First-principles data

Formula; Space group; System; Method; Result
L10 NiFe; P4/mmm; +5.4% shear strain between [110] and [001]; EAM (force field); lowest Γ-point phonon frequency excluding acoustic modes (imaginary reported as negative) 289.2 cm^-1
AlGa3O6; Cm; -; PBE+D3; reciprocal of the direction-averaged inverse hole effective mass 4.356 m_0